Calculated properties

Formula & Space group & Case & measured & Theory & Result \\
\hline
ZnMn3Te4 & I-42m & - & - & r2SCAN+rVV10 & theoretical density 5.09 g/cc; ΔE vs. competing phases 20 meV atom⁻¹; cohesive energy 3.29 eV/atom \\
scheelite-type sodium periodate & - & - & density = 4.174 g/cm³ (scheelite type, single crystal, X-ray density, X-ray diffraction) & r2SCAN & theoretical density 4.25 g/cc; ΔE vs. competing phases 111 meV atom⁻¹; cohesive energy 2.97 eV/atom \\
AlCaSi & I41md & - & - & r2SCAN & theoretical density 2.40 g/cc; ΔE vs. competing phases 13 meV atom⁻¹; cohesive energy 3.88 eV/atom; density of states at the Fermi energy 0.34 per eV per atom \\
Co8Ta3Si3 & Fm-3m & non-spin-polarized & - & r2SCAN & theoretical density 10.97 g/cc; cohesive energy 5.76 eV/atom; density of states at the Fermi energy 0.962 per eV per atom \\
CsCo2ClF5 & Ima2 & - & - & r2SCAN & theoretical density 4.11 g/cc; ΔE vs. competing phases 27 meV atom⁻¹; cohesive energy 4.02 eV/atom; density of states at the Fermi energy 0.57 per eV per atom \\
Cs2BiGaBr6 & C2/m & - & - & rev-vdW-DF2 & theoretical density 4.48 g/cc \\
LiKTe & P63/mmc & - & - & PBE & theoretical density 3.02 g/cc; ΔE vs. competing phases 41 meV atom⁻¹; cohesive energy 2.68 eV/atom \\
Ni2CsAs2 & I4/mmm & - & - & r2SCAN+rVV10 & theoretical density 5.96 g/cc; ΔE vs. competing phases 18 meV atom⁻¹; cohesive energy 3.80 eV/atom; density of states at the Fermi energy 0.48 per eV per atom \\
gudmundite (FeSbS) & - & - & density = 6.72 g/cm³ (gudmundite, mineral, specific gravity) & r2SCAN+rVV10 & theoretical density 7.13 g/cc; ΔE vs. competing phases 59 meV atom⁻¹; cohesive energy 3.89 eV/atom \\
BiTi2 & I4/mmm & non-spin-polarized & - & r2SCAN & theoretical density 8.26 g/cc; cohesive energy 4.08 eV/atom; density of states at the Fermi energy 1.051 per eV per atom \\
Ag2TlCsSe2 & P-3m1 & - & - & r2SCAN+rVV10 & theoretical density 6.93 g/cc; ΔE vs. competing phases 19 meV atom⁻¹; cohesive energy 3.04 eV/atom \\
SnIrHfLi & F-43m & - & - & r2SCAN & theoretical density 11.90 g/cc; ΔE vs. competing phases 385 meV atom⁻¹; cohesive energy 5.01 eV/atom; density of states at the Fermi energy 0.46 per eV per atom \\
Co11O16 & C2/m & - & - & r2SCAN+U & theoretical density 5.78 g/cc; density of states at the Fermi energy 0.184 per eV per atom \\
InCu2Tm & Fm-3m & - & - & r2SCAN & theoretical density 9.85 g/cc; ΔE vs. competing phases 35 meV atom⁻¹; density of states at the Fermi energy 0.32 per eV per atom \\
BiCaCs & P-62m & - & - & HSEsol & theoretical density 5.08 g/cc; ΔE vs. competing phases 236 meV atom⁻¹ \\
VLiN2 & R-3m & - & - & r2SCAN+rVV10 & theoretical density 4.12 g/cc; ΔE vs. competing phases 86 meV atom⁻¹; cohesive energy 5.02 eV/atom \\
KFeI4 & I41/a & - & - & r2SCAN+rVV10 & theoretical density 4.05 g/cc; ΔE vs. competing phases 25 meV atom⁻¹; cohesive energy 2.71 eV/atom \\
Mo2MnO7 & Pnnm & - & - & r2SCAN+U & theoretical density 2.92 g/cc; ΔE vs. competing phases 37 meV atom⁻¹ \\
ordered Cs0.5Na0.5AuS & Cm & - & - & r2SCAN+rVV10 & theoretical density 5.79 g/cc; cohesive energy 3.38 eV/atom \\
grattarolaite (Fe3O3(PO4)) & R3m & - & density = 4.06 g/cm³ (single crystal, 298 K, X-ray diffraction) & r2SCAN+U+rVV10 & theoretical density 4.07 g/cc; ΔE vs. competing phases 17 meV atom⁻¹ \\
KCr3O8 & C2/m & - & - & r2SCAN+U & theoretical density 3.02 g/cc \\
PdOs6Re3 & Amm2 & - & - & r2SCAN & theoretical density 21.09 g/cc; ΔE vs. competing phases 63 meV atom⁻¹; cohesive energy 7.56 eV/atom; density of states at the Fermi energy 0.58 per eV per atom \\
sphalerite zinc telluride & - & - & density = 5.51 g/cm³ (cubic, 298 K), cohesive energy = 109 kcal/mol (ZnS type, atomization enthalpy at 298 K, thermochemical cycle) & r2SCAN+rVV10 & theoretical density 5.70 g/cc; cohesive energy 2.63 eV/atom \\
LiDy3C & Pm-3m & - & - & r2SCAN+rVV10 & theoretical density 6.94 g/cc; density of states at the Fermi energy 1.013 per eV per atom \\